Simulation summary

GeH4 adsorption complex on hydroxylated rutile SnO2(110) (4.7 terminal OH/nm², 4.7 bridging OH/nm²), 0.78 intact molecules per nm² / r2SCAN+rVV10 / shortest nonbonded distance from Ge of the adsorbed species to O of the substrate surface: 3.19 Å / largest adsorption-induced change in Ge-H bond length: 0.005 Å